Formula & Symmetry & System & Method & Remark & Result \\
\hline
BaSr$_{2}$S$_{3}$ (barium strontium sulfide) & Immm & - & DFT-LDA & - & lowest optical phonon frequency at Γ (imaginary shown as negative) 89.68 cm⁻¹ \\
IrSF & P3m1 & - & SevenNet-l3i5+D3(BJ) (machine-learned potential) & - & lowest optical phonon frequency at Γ (imaginary shown as negative) 184.0 cm⁻¹ \\
ordered HgS$_{0.5}$Se$_{0.5}$ & Pmn2$_{1}$ & - & PET-OMat-S (machine-learned potential) & - & lowest optical phonon frequency at Γ (imaginary shown as negative) 20.91 cm⁻¹ \\
LiBeP (lithium beryllium phosphide) & P4/nmm & - & DFT (PBEsol) & - & lowest optical phonon frequency at Γ (imaginary shown as negative) 196.0 cm⁻¹; directionally averaged lattice thermal conductivity κ$_{L}$ at 300 K 10.03 W m-1 K-1; κ$_{ph}$(300 K) perpendicular to the c axis 12.23 W m-1 K-1; κ$_{L}$ along the c axis at 300 K 5.615 W m-1 K-1; orientation-averaged phonon thermal conductivity at 300 K for isotopically pure material 10.13 W m-1 K-1 \\
hcp hafnium & P6$_{3}$/mmc & +1% isotropic strain within the (10$\bar{1}$0) plane & HSE06 hybrid DFT & - & lowest optical phonon frequency at Γ (imaginary shown as negative) 37.44 cm⁻¹ \\
Ag-Cu-Bi compound AgCu$_{2}$Bi & Pmmn & using the InCu$_{2}$Bi cell parameters & DFT (PBEsol) & - & lowest optical phonon frequency at Γ (imaginary shown as negative) 21.12 cm⁻¹ \\
Mg-Ni-Pt-Pd compound Mg$_{6}$NiPtPd$_{4}$ & I4/mmm & ε_[001] = -0.8%, uniaxial & MACE-MPA-0 (machine-learned potential) & doubtful: it relaxed to a cell whose proportions differ from the given one's by over 8% & lowest optical phonon frequency at Γ (imaginary shown as negative) 71.65 cm⁻¹ \\
Cs$_{2}$Na$_{2}$HgAs$_{2}$ (cesium sodium mercury arsenide) & R$\bar{3}$m & - & DFT-LDA & - & lowest optical phonon frequency at Γ (imaginary shown as negative) 33.26 cm⁻¹ \\
La-Co-Cd compound LaCoCd$_{5}$ & P4/mmm & using the LaCoIn$_{5}$ cell parameters & PET-OMat-S (machine-learned potential) & - & lowest optical phonon frequency at Γ (imaginary shown as negative) 31.83 cm⁻¹ \\
Ga$_{6}$P$_{2}$As$_{3}$Sb & P3m1 & - & DFT (PBEsol) & - & lowest optical phonon frequency at Γ (imaginary shown as negative) 34.46 cm⁻¹; directionally averaged lattice thermal conductivity κ$_{L}$ at 300 K 17.76 W m-1 K-1; κ$_{ph}$(300 K) perpendicular to the c axis 21.13 W m-1 K-1; orientation-averaged phonon thermal conductivity at 300 K for isotopically pure material 18.11 W m-1 K-1 \\
Mg-Sc-Ag compound Mg$_{3}$ScAg$_{4}$ & P4/mmm & - & MACE-MPA-0 (machine-learned potential) & - & lowest optical phonon frequency at Γ (imaginary shown as negative) 52.96 cm⁻¹ \\
CoNiTe$_{2}$O$_{2}$ & P4mm & +1.2% isotropic strain within the (001) plane & DFT (PBEsol) & - & lowest optical phonon frequency at Γ (imaginary shown as negative) 41.99 cm⁻¹ \\
BeMg2ZnSeTe3 & Amm2 & - & PET-MAD-S 1.6 (machine-learned potential) & - & lowest optical phonon frequency at Γ (imaginary shown as negative) 50.96 cm⁻¹ \\
HgZnTe2 & P-4m2 & +3% biaxial strain in the (001) plane & DFT (PBEsol) & - & lowest optical phonon frequency at Γ (imaginary shown as negative) 33.38 cm⁻¹; directionally averaged lattice thermal conductivity κ$_{L}$ at 300 K 2.455 W m-1 K-1; κ$_{ph}$(300 K) perpendicular to the c axis 2.780 W m-1 K-1; κ$_{L}$ along the c axis at 300 K 1.806 W m-1 K-1; orientation-averaged phonon thermal conductivity at 300 K for isotopically pure material 2.476 W m-1 K-1 \\
Sc-Mn-Ni-Pt compound ScMnNiPt & F$\bar{4}$3m & using the ScMnRhPt cell parameters & HISS & - & lowest optical phonon frequency at Γ (imaginary shown as negative) 147.2 cm⁻¹ \\
In3Ga2N5 & I-4m2 & - & DFT (PBEsol) & - & lowest optical phonon frequency at Γ (imaginary shown as negative) 82.59 cm⁻¹; directionally averaged lattice thermal conductivity κ$_{L}$ at 300 K 66.62 W m-1 K-1; κ$_{ph}$(300 K) perpendicular to the c axis 77.88 W m-1 K-1; orientation-averaged phonon thermal conductivity at 300 K for isotopically pure material 69.57 W m-1 K-1 \\
CaPt$_{3}$B (calcium platinum boride) & P4mm & - & HSEsol & - & lowest optical phonon frequency at Γ (imaginary shown as negative) 95.75 cm⁻¹ \\
CsNaSeF6 & P312 & -2% biaxial strain in the (0001) plane & DFT (PBEsol) & - & lowest optical phonon frequency at Γ (imaginary shown as negative) 47.08 cm⁻¹; average electronic part of the relative permittivity 2.165; orientationally averaged refractive index in the long-wavelength limit 1.471; birefringence Δn (n$_{e}$ − n$_{o}$) 0.001 \\
SrCaSi (strontium calcium silicide) & P4$_{2}$/mmc & - & DFT (PBEsol) & - & lowest optical phonon frequency at Γ (imaginary shown as negative) 52.27 cm⁻¹ \\
TlTeH & P-1 & - & rVV10 & doubtful: the result may have an error that comes from the set-up or the analysis & lowest optical phonon frequency at Γ (imaginary shown as negative) -65.82 cm⁻¹ \\
Cs3RbAu2P2 & Pm & +3% biaxial strain in the (001) plane & r2SCAN meta-GGA & - & lowest optical phonon frequency at Γ (imaginary shown as negative) 17.33 cm⁻¹ \\
ordered Hf$_{0.5}$Ti$_{1.5}$Si & P$\bar{3}$m1 & - & DFT (PBEsol) & - & lowest optical phonon frequency at Γ (imaginary shown as negative) 145.1 cm⁻¹ \\
zirconium tetrachloride & I$\bar{4}$2m & - & r2SCAN+D3(BJ) & - & lowest optical phonon frequency at Γ (imaginary shown as negative) 64.73 cm⁻¹ \\
Ga$_{3}$Al$_{2}$BAs$_{6}$ & P3m1 & +1.6% isotropic strain within the (0001) plane & GFN1-xTB (tight binding) & - & lowest optical phonon frequency at Γ (imaginary shown as negative) 33.16 cm⁻¹ \\
Sc$_{2}$ZnSnN$_{4}$ (scandium zinc tin nitride) & Pm & - & MACE-MPA-0+D3(BJ) (machine-learned potential) & - & lowest optical phonon frequency at Γ (imaginary shown as negative) 87.53 cm⁻¹ \\
AgCuZnSiSe4 & I-4 & -1% biaxial strain in the (100) plane & r2SCAN meta-GGA & - & lowest optical phonon frequency at Γ (imaginary shown as negative) 46.03 cm⁻¹ \\
ordered Ba$_{0.5}$Ca$_{0.5}$HfO$_{3}$ & Imm2 & - & MACE-MPA-0 (machine-learned potential) & - & lowest optical phonon frequency at Γ (imaginary shown as negative) -58.24 cm⁻¹ \\
Mo-Pt-Ni compound MoPtNi$_{2}$ & Pmm2 & - & MACE-MPA-0 (machine-learned potential) & - & lowest optical phonon frequency at Γ (imaginary shown as negative) 91.55 cm⁻¹ \\
CaWS$_{4}$ (calcium tungsten sulfide) & I4$_{1}$/a & - & PET-MAD-S 1.6 (machine-learned potential) & - & lowest optical phonon frequency at Γ (imaginary shown as negative) 66.44 cm⁻¹ \\
La$_{3}$AlO (lanthanum aluminum oxide) & Pm$\bar{3}$m & sheared by +3.38% between the [110] and [001] axes & DFT (PBEsol) & - & lowest optical phonon frequency at Γ (imaginary shown as negative) 87.15 cm⁻¹ \\
MgBeGe$_{2}$As$_{4}$ & I$\bar{4}$ & - & r2SCAN meta-GGA & - & lowest optical phonon frequency at Γ (imaginary shown as negative) 87.42 cm⁻¹ \\
rock-salt ZrC & Fm-3m & -1.5% biaxial strain in the (110) plane & PET-OMAD-S (machine-learned potential) & - & lowest optical phonon frequency at Γ (imaginary shown as negative) 410.7 cm⁻¹ \\